Calculated properties

Calculations on a free-standing (010) slab of polar orthorhombic (Pca21) ZrO2 with 4 cation layers (polar axis c, with 2 H2O taken up on each face per 27 Å² cell) with LDA on r2SCAN+rVV10 geometries (remark: not checked against measurements; it may have no barrier to the lower form; sensitive to the arrangement of H; only metastable) yield a magnitude of the difference between its faces' vacuum levels of 0.00 eV.
With one-shot HSE06 on r2SCAN+rVV10 orbitals and geometries, we obtain for a vacuum-separated HfO2 (210) slab containing 8 cation planes and constructed from the antipolar orthorhombic structure (space group Pbca) (indexed on a 10.0 × 5.2 × 5.0 Å cell, bare) (remark: not checked against measurements; the k-mesh can miss a band edge) an ionisation energy (mean of both faces) of 6.67 eV, an electron affinity (mean of both faces) of 1.42 eV and a calculated band gap (counting any surface states) of 5.25 eV.
Calculations on the gas-phase dissociative ionization e⁻ + NiCp(allyl) → Ni(allyl)⁺ + Cp + 2 e⁻ with ωB97M-V//ωB97X-D3(BJ) (remark: not checked against measurements) yield a thermochemical threshold energy at 0 K of 10.47 eV.
Calculations on gaseous SnCl(OH) (name: chloro(hydroxo)tin) with binary-encounter-Bethe (BEB) theory on Hartree-Fock orbitals with an ωB97M-V threshold (remark: not checked against measurements) yield a total electron-impact ionization cross section at 12 eV of 0.294 Å², a total electron-impact ionization cross section at 15 eV of 1.45 Å², a total electron-impact ionization cross section at 20 eV of 3.52 Å², a total electron-impact ionization cross section at 30 eV of 6.21 Å², a total electron-impact ionization cross section at 50 eV of 8.24 Å² and a total electron-impact ionization cross section at 70 eV of 8.58 Å².
Calculations on a Zn atom (bonded to 4 O; to 5 O without the defect; 3.47 Å from the defect) at an O vacancy holding two H (charge 0; as two H on metals; the missing O was bonded to 4 In; nearest metals In at 2.1 Å, In at 2.2 Å, In at 2.6 Å, In at 2.6 Å and In at 3.3 Å) in amorphous 4:2:3 indium-gallium-zinc oxide with LAK on r2SCAN geometries (remark: such values missed their lab check; a learned potential made the glass; the sign means little, as η is near 1) yield a quadrupole coupling C_Q of ⁶⁷Zn of 16.8 MHz.
With r2SCAN+rVV10//rev-vdW-DF2, we obtain for the reaction Ru(CH2CHCHCH)(PhEt)* → Ru(PhEt)* + CH2CHCHCH* on Ru(10-15) (PhEt: ethylbenzene) (remark: this method puts whole depositions too far uphill) a reaction energy (each species adsorbed separately) of -0.11 eV.
With r2SCAN+rVV10, we obtain for the etch step (*Ge)2(*SiF)GeF + H(g) → (*Ge)2GeHF + *SiF• (H• breaking the Ge-Si dimer bond, from the Ge side) on Si0.5Ge0.5(100)-(2×1) slab with every dimer atom bonded to a single F (1.22 nm² cell) (remark: one random arrangement of the alloy) a length of the new Ge-H bond in the product of 1.53 Å.
Calculations on O diffusing interstitially in beta-Si3N4 [P63/m, No. 176] (path: the lowest for long-range travel along one line, charge 0) with DFT-PBEsol (remark: not checked against measurements) yield a migration barrier of 0.82 eV, a migration volume (positive if pressure raises the barrier) of 2.0 Å³, a slope of the migration barrier with tensile biaxial strain in the (001) plane of -29 meV/%, a slope of the migration barrier with tensile strain under uniaxial stress along [100] (minimum over orientations) of -37 meV/% and a slope of the migration barrier with tensile strain under uniaxial stress along [100] (maximum over orientations) of 36 meV/%.
Calculations on the gas-phase dissociative ionization e⁻ + In(CH2tBu)Cl2 → InCl2 + CH2tBu⁺ (rearranged) + 2 e⁻ with ωB97M-V//ωB97X-D3(BJ) (remark: not checked against measurements) yield a thermochemical threshold energy at 0 K of 9.06 eV.
Calculations on the open step along [11-2] on the (111) surface of Ir [Fm-3m] (unreconstructed, one layer high, from the vicinal (354) surface with terraces 10.8 Å wide) with DFT-PBEsol (remark: the same calculation in r2SCAN+rVV10 missed its lab check) yield a step formation energy per period of 1412 meV and a step formation energy per length of 300.6 meV/Å.
With rev-vdW-DF2, we obtain for substitutional Cl at a top-layer Al site of the Al/Ru-terminated RuAl(110) surface (Cl relaxes off the site) a height of Cl above the clean surface's top atoms of 1.48 Å, a displacement of Cl from the lattice site of 1.77 Å, a distance from Cl to the nearest Ru of 2.37 Å, a Bader charge of Cl of -0.46 e and a largest displacement of a host atom of 0.21 Å.
Calculations on the etch step *NiF + *F → NiF2(g) (the Ni is an adatom, and takes F from the terrace) on NiAl(110), terrace coverage 1.1 F/nm² (0.92 nm² cell) with transition-state theory on RPBE//r2SCAN+rVV10 (remark: not checked against measurements; the products lie above the transition state; the saddle may be that of another motion) yield a log10 of the rate constant of crossing the barrier in s⁻¹ (25 °C) of 10.0, a log10 of the rate constant of crossing the barrier in s⁻¹ (250 °C) of 11.1 and a log10 of the rate constant of crossing the barrier in s⁻¹ (600 °C) of 11.6.
With PBEsol on r2SCAN+rVV10 geometries, we obtain for TiO2:Mg (rutile, 1 Mg_Ti + 1 V_O in 8 f.u.) (lowest arrangement found, (110) film clamped to the lattice of RuO2, space group P1, the ideal rutile cell's axes a ≤ b) (remark: not checked against measurements; for one orientation of the dopants) a mean Born effective charge of Mg along a of 2.36 e, a mean Born effective charge of Mg along b of 2.38 e, a mean Born effective charge of Mg along c of 2.33 e, a mean Born effective charge of Ti along a of 5.65 e, a mean Born effective charge of Ti along b of 5.70 e and a mean Born effective charge of Ti along c of 6.28 e.
Calculations on the reaction O-H* + AlMe3 → O-AlMe2* + CH4 (first ligand exchange) on hydroxylated (001) surface of anatase TiO2, bearing 4.7 terminal OH groups per square nanometre (1.28 nm² cell) with RPBE//r2SCAN+rVV10 (remark: not checked against measurements) yield an adsorption energy before reaction (negative if bound) of -0.42 eV and a reaction energy (from the separated reactants to the separated products, at the best site found) of -2.12 eV.
Calculations on the aqueous cleavage of the Si-O bond of Si(OSiH3)2Cl-OSiH3 (a cluster model of SiO2) by water (3 further explicit waters, in pure water, associative path) with PBE0-D3(BJ)/SMD//B3LYP-D4 (remark: this method missed its lab check) yield a Gibbs energy of the fourth transition state relative to the separated reactants (Si-O breaks, 25 °C) of 60.9 kJ/mol and a Gibbs energy of the product complex relative to the separated reactants (25 °C) of 25.0 kJ/mol.
With r2SCAN-D4//PBE0-D3(BJ), we obtain for the gas-phase reaction Al(NEtMe)3 + H2O → Al(NEtMe)2(OH) + HNEtMe (remark: not checked against measurements) a reaction enthalpy at 298 K of -56.4 kJ/mol.
With HSE06 on r2SCAN geometries, we obtain for a Ga atom (neighbours O at 1.86, 1.92, 1.95, 1.99 and 2.02 Å; nearest metal Ga at 2.83 Å; 2.03 Å from the defect) at an O vacancy (charge +1; the missing O was bonded to 3 Ga; nearest metals Ga at 1.7 Å, Ga at 2.0 Å, Ga at 2.1 Å, Ga at 2.8 Å and Ga at 3.4 Å) in amorphous In-Ga-Zn oxide (In:Ga:Zn = 1:4:1) (remark: a learned potential made the glass; this form is never the stable one in HSE06) a net s spin on the atom (in its PAW sphere) of 0.005 electrons, a net p spin on the atom (in its PAW sphere) of 0.009 electrons and a net d spin on the atom (in its PAW sphere) of 0.007 electrons.
With DFT (r2SCAN), we obtain for Al2O3 [R-3c, No. 167] (corundum-type structure, in tension along [10-1-1], other stresses relaxed) a volume change (at 1% tensile strain) of 0.5 %, a volume change (at 2.5% tensile strain) of 1.3 %, a volume change (at 5% tensile strain) of 2.6 %, a volume change (at 7.5% tensile strain) of 3.9 %, a volume change (at 8.8% tensile strain) of 4.5 % and a volume change (at 10% tensile strain) of 5.1 %.
Calculations on interstitial F in a heterostructure of monoclinic HfO2(010) between TiN(001) electrodes carrying 3.7 extra O per square nanometre (10.7 Å from the electrode's outer plane at interface 1, in the monoclinic HfO2, 9.4×10¹³ per cm²) with LAK (remark: one site in one model; only one void was searched; not checked against measurements) yield a formation energy at the electrode's Fermi level (against F2 molecules) of -2.28 eV.
Calculations on the gas-phase dissociative ionization e⁻ + PEt → P + C2H5⁺ + 2 e⁻ with r2SCAN-D4//ωB97X-D3(BJ) (remark: not checked against measurements) yield a thermochemical threshold energy at 0 K of 10.80 eV.
Calculations on wurtzite Al0.67Sc0.33N with La on 16.7% of the cation sites ((0001) film at +2% biaxial strain, one quasi-random Al24Sc16La8N48 cell, lowest unconstrained path found for polarization reversal in 48 formula units) with HSE06 on r2SCAN+rVV10 geometries yield a calculated band gap (at the transition state) of 3.29 eV.
Calculations on interstitial C at the coincidence interface of Al-terminated θ-CuAl2(001) with O-terminated α-quartz SiO2(0001) (one solute atom per 1.08 nm², matched at 3:5 surface cells, rotated by 15°, SiO2 strained by 3.5% and -0.4%) with DFT (r2SCAN) (remark: not checked against measurements; an idealized interface, with no sites tried inside the SiO2; the partner has distorted) yield a segregation energy from an interstitial site in bulk CuAl2 (negative if bound) (most stable site) of -1.06 eV.
With r2SCAN+rVV10, we obtain for La,Ta-codoped polar orthorhombic HfO2 (Pca2₁) with 12.5% La and 12.5% Ta on the cation sites (stress-free, one quasi-random Hf24La4Ta4O64 cell, single domain, axis 1 the long one and 3 along the polarization as counted from fluorite) (remark: not checked against measurements; the polar phase is strongly distorted) a piezoelectric constant d33,f of a clamped film (along c) of -10.67 pm/V.
Calculations on a SiO2(0001) slab [P3121, No. 152] (α-quartz structure, 16.2 Å slab, relaxed in the 1×1 cell, cut between atomic planes 0.54 Å apart, with O outermost on both sides, for the O atom 2.25 Å below the outermost atom) with DFT (r2SCAN) (remark: may depend on the slab's thickness; the slab may have begun to change phase, so it may depend on the thickness) yield an outward displacement from the bulk site of -0.16 Å, a lateral displacement from the bulk site of 0.33 Å, a Bader charge of -1.64 e and a shortest O-Si distance of 1.622 Å.
Calculations on aqueous-phase [Ru(C2H4NO2)(H2O)4]2+ (octahedral, doublet, ligand bound by 1 O on N and 1 carbonyl O, protonated at amide N; ligand, in any protonation state: acetohydroxamate) with B3LYP-D4/C-PCM with no outer waters yield a O-H bond length of the most positive H of 0.974 Å, a zero-point energy of 448.1 kJ/mol and a coordination number of Ru of 6.
Calculations on an O atom (neighbours Zn at 1.95 Å (which has 4 O), Zn at 2.02 Å (3 O), In at 2.08 Å (6 O), Zn at 2.09 Å (5 O); 2.64 Å from the defect) at an O vacancy holding two H (charge 0; as two H on metals; the missing O was bonded to 1 Ga and 3 Zn; nearest metals Ga at 1.8 Å, Zn at 2.0 Å, Zn at 2.2 Å, Zn at 2.2 Å and Ga at 3.0 Å) in amorphous 1:3:2 indium-gallium-zinc oxide with LAK ΔSCF on r2SCAN geometries (remark: not checked against measurements; a learned potential made the glass) yield a core-level O 1s binding-energy shift (relative to its element's mean in the defect-free film) of -0.37 eV.
Calculations on an α-PbO2-type (TiO2)_16 cell with Al occupying 1 and Sb occupying 1 of the Ti positions (lowest arrangement found, stress-free) with DFT (LDA) (remark: the same calculation in r2SCAN+rVV10 missed its lab check; these methods wrongly put other TiO2 phases below rutile; the α-PbO2-type cell's phonons weren't tested) yield an energy relative to the rutile phase of -12.2 meV per formula unit.
With ωB97M-V/SMD//B3LYP-D4, we obtain for the oxidation of the Ge–Si bond in the SiGe cluster model GeH(OH)2-SiH3 by H2O2 in aqueous solution (3 further explicit waters, etchant at 1 mol/L, an alternative to the lowest path found, multistep oxidation) (remark: this method missed its lab check; rough, as a constrained structure stands in for a saddle; ωB97M-V's barriers for Ge and SiGe are far above those from measured etch rates) a Gibbs energy barrier at 25 °C (largest rise from the reactants or any minimum reached first) of 91.5 kJ/mol.
Calculations on Ta2NiS5 [Cmcm, No. 63] (r2SCAN structure, axes a < b < c) with DFT-PBEsol (remark: without dispersion, so weakly bound layers or chains may lie too far apart; it has a gap, or nearly one, in some functional, so may be no metal) yield a mean Fermi velocity of 2.16 ×10⁵ m/s.
With r2SCAN+rVV10, we obtain for NH2 adsorbed on Mo(110), with half a layer of O in threefold hollows (2×1) (coverage 0.89 per nm², intact) a deformation energy of the surface of 0.25 eV, a deformation energy of the adsorbate of 0.02 eV, an interaction energy of the deformed adsorbate and surface of -3.80 eV, a nonlocal dispersion term of the adsorption energy of -0.19 eV, a zero-point energy change on adsorption of 0.20 eV and a highest harmonic wavenumber of the adsorbate of 3486 cm-1.
With r2SCAN with spin–orbit coupling + Boltzmann transport with a constant mean free path, we obtain for CaCu5-type LaCu5 (r2SCAN structure) (remark: the same calculation in r2SCAN missed its lab check; so anisotropic that a polycrystal's value can lie far from the mean) an apparent carrier density from the size of the mean Hall coefficient at 295 K of 2.01 ×10²² cm⁻³ and a Hall mobility at 295 K per nm of mean free path of 2.99 cm²/(V s).
With RPBE on r2SCAN geometries, we obtain for interstitial Ag in amorphous Ta40W35Si25 (relaxed from the largest voids, mean over sites) (remark: the same calculation in r2SCAN missed its lab check; a learned potential made the glass; other atoms move most in some hops; the glass settled further at some sites; single hops understate the barrier to diffusion) a barrier of the easiest single hop of 1.28 eV and a solution energy at the easiest hop's saddle (against bulk Ag) of 3.20 eV.